Calculated properties

| crystal | space group | system | theory | remark | defect formation energy at mid-gap [eV] | most stable charge state with the Fermi level at midgap [e] |
|---|---|---|---|---|---|---|
| BiSbTe₃ | P2/m | Co_Bi, ordered structure, atoms exchanged with the bulk elements | rev-vdW-DF2 with HSE06 band edges | an unsure finite-size correction; not checked against measurements | 1.25 | 0.00 |